| Formula | Space group | Case | Theory | Occupied surface-state energy relative to the VBM [eV] | E_CBM − ESS (lowest unoccupied surface state) [eV] | Half the trace of the surface stress tensor (tensile positive) [N/m] |
|---|---|---|---|---|---|---|
| NiFeO(PO₄) | Pnma | (100) surface plane, O-terminated, with FeO₂P beneath | r2SCAN+U | 0.71 | 0.49 | 0.4 |